HSE06 run on MgO in Fm-3m, Ti on Mg's site next to a vacancy of O, charge -1, spin 3/2, about C4v symmetry, nucleus: Ti with 5 O at 2.23 to 2.36 Å, part of the defect and with the most spin (remark: not checked against measurements) finished: quadrupole coupling constant eQV_zz/h for titanium-47 = 18.0 MHz, EFG asymmetry parameter η = 0.00
PBEsol on HSE06 geometries run on tetragonal strontium titanium trioxide, Cr_Ti defect, charge +1, spin 1/2, about C1 symmetry, nucleus: Ti with 6 O at 1.83 to 2.09 Å, 3.94 Å from the atom with the most spin (remark: not checked against measurements; some of the distortion may be the host's own; the sign means little, as η is near 1) finished: quadrupole coupling constant eQV_zz/h for titanium-47 = -3.59 MHz
HSE06 run on 4H-carborundum, Cl_C–Ti_Si center, 4H polytype, charge +1, spin 1, on the quasi-cubic site of C and the quasi-cubic site of Si, about Cs symmetry, nucleus: Ti with 4 C at 1.96 to 2.38 Å, 1 Cl at 2.41 Å and 1 Si at 2.63 Å, part of the defect and with the most spin (remark: not checked against measurements; the ground state is unsure) finished: quadrupole coupling constant eQV_zz/h for titanium-47 = 50.8 MHz, EFG asymmetry parameter η = 0.53
r²SCAN on HSE06 geometries run on AlN (aluminium nitride), Ge_Al–Ti_Al center, charge -1, spin 1/2, about Cs symmetry, nucleus: Ti with 4 N at 1.88 to 2.20 Å and 1 Ge at 2.62 Å, part of the defect and with the most spin (remark: not checked against measurements) finished: quadrupole coupling constant eQV_zz/h for titanium-47 = -25.0 MHz
PBEsol on HSE06 geometries run on rutile TiO2 in P42/mnm, F on O's site next to F on O's site, charge 0, spin 1, about C2 symmetry, nucleus: Ti with 6 O at 1.91 to 2.00 Å, 3.56 Å from the atom with the most spin, mean of 2 alike (remark: not checked against measurements) finished: quadrupole coupling constant eQV_zz/h for titanium-47 = -12.5 MHz
r²SCAN on HSE06 geometries run on o-hafnium(IV) oxide in Pca21, C_O–Ti_Hf center, charge -1, spin 1/2, on the O site with 3 Hf at a mean 2.10 Å, about C1 symmetry, nucleus: Ti with 1 C at 1.89 Å and 6 O at 2.07 to 2.38 Å, part of the defect, 1.89 Å from the atom with the most spin (remark: not checked against measurements; this charge is never the stable one; the electron may be partly the host's own) finished: quadrupole coupling constant eQV_zz/h for titanium-47 = -50.9 MHz
HSE06 run on β-Si3N4 in P63/m, C on Si's site next to Ti on Si's site, charge +1, spin 1/2, about C1 symmetry, nucleus: Ti with 4 N at 1.85 to 1.97 Å, part of the defect, 3.33 Å from the atom with the most spin (remark: not checked against measurements) finished: quadrupole coupling constant eQV_zz/h for titanium-47 = 40.7 MHz, EFG asymmetry parameter η = 0.52
r²SCAN on HSE06 geometries run on beta-gallium sesquioxide, F_O–Ti_Ga center, charge +1, spin 1/2, on the O site with 3 Ga at a mean 1.91 Å and the Ga site with 6 O at a mean 2.00 Å, about C1 symmetry, nucleus: Ti with 5 O at 1.95 to 2.14 Å and 1 F at 2.14 Å, part of the defect and with the most spin (remark: not checked against measurements) finished: quadrupole coupling constant eQV_zz/h for titanium-47 = -30.0 MHz